| compound | symmetry | system | functional | result |
|---|---|---|---|---|
| GeSi5C5Sn | Cm | - | PW91 | D(E) averaged from about 0.4 eV below to about 0.4 eV above EF 0.099 states/eV per atom |
| Ta3WSi2 | C2 | +3.6% shear strain between [001] and [010] | SevenNet-l3i5 (machine-learned potential) | E_strained − E_unstrained 5.793 meV/atom; shear stress σs 3.254 GPa |